Compound; Symmetry; Theory; Magnetic moment per atom [μB/atom]
cubic caesium perchlorate; -; r2SCAN meta-GGA; 0.00
lenaite (silver iron disulfide); -; r2SCAN+rVV10; 0.00
ZnLuSiAs; P4/nmm, tetragonal; r2SCAN meta-GGA; 0.00
Li2SrGe2; I4/mmm; DFT (PBEsol); 0.00
potassium hexachloroniobate(V); F-43m, cubic; r2SCAN+rVV10; 0.00
Li2BiCuCl6; R3; r2SCAN+rVV10; 0.00
BeThO3; P21/m; r2SCAN+rVV10; 0.00
Li4O; R-3m; r2SCAN meta-GGA; 0.00
intermetallic ZnAl; P4/nmm, tetragonal; DFT (PBEsol); 0.00
strontium zirconium nitride (SrZr₂N₃); P-3m1, trigonal; r2SCAN+rVV10; 0.00
diboron trioxide; I-43d, cubic; r2SCAN meta-GGA; 0.00
Y2NiAs2; P63/mmc; r2SCAN+rVV10; 0.00